Simulation summary

r2SCAN+rVV10 run on shorted metal-insulator-metal capacitor with WSi2(110) electrodes and a wurtzite GaN(0001) dielectric, 8 cation planes thick, tetragonal WSi2 strained to fit the film, abrupt single-domain model, at the interface that the polarization points toward (remark: not checked against measurements; the electrode is strained by up to 6.1%; an electrode reconstructed) finished: surface density of contacts between the film's Ga and the electrode's Si = 2.5 per nm², smallest interatomic separation between film-side Ga and electrode-side Si = 2.42 Å, mean separation of film Ga and electrode Si atoms in contact across the interface = 2.45 Å, surface density of contacts between the film's Ga and the electrode's W = 8.9 per nm², smallest interatomic separation between film-side Ga and electrode-side W = 2.59 Å, mean separation of film Ga and electrode W atoms in contact across the interface = 2.92 Å